{"compound": "Ge2SbScTe5", "space_group": "P3m1", "method": "HSE06", "computed bandgap [eV]": 0.62}
{"compound": "SnGe2Te3", "space_group": "Cm", "method": "HSE06@PBE", "computed bandgap [eV]": 0.70}
{"compound": "monoclinic HfO2", "method": "HSEsol", "computed bandgap [eV]": 5.53, "lab value": "band gap = 5.7 eV (monoclinic)"}
{"compound": "ZnSe", "space_group": "R3m", "method": "PBEsol", "computed bandgap [eV]": 1.25, "lab value": "ZnSe (cubic, F-43m): band gap = 2.6 eV"}